First-principles data

r²SCAN+rVV10 gives wurtzite GaN with Mg on 8.33% of the cation sites and Si on 8.33% of the cation sites ((0001) film at +2% biaxial strain, one quasi-random Ga40Mg4Si4N48 cell) a mean atomic charge of Ga from Bader analysis of 1.66 e, a mean atomic charge of Mg from Bader analysis of 1.70 e, a mean atomic charge of Si from Bader analysis of 3.12 e and a mean atomic charge of N from Bader analysis of -1.78 e.
r²SCAN+rVV10 gives layered hexagonal GaN co-doped with 37.5 cat% Zn and 12.5 cat% W, held flat (stress-free, one quasi-random Ga24Zn18W6N48 cell) (remark: an electronic state is unsure) a mean atomic charge of Ga from Bader analysis of 1.68 e, a mean atomic charge of Zn from Bader analysis of 1.13 e, a mean atomic charge of W from Bader analysis of 2.50 e and a mean atomic charge of N from Bader analysis of -1.58 e.